We ran r²SCAN+U on CoAcNaO4 [P21/m] and found that its energy separation to the next valence band of the same spin is 0.01 eV.

We ran r²SCAN+U on silver manganese phosphate [P-1] and found that its energy separation to the next valence band of the same spin is 0.01 eV.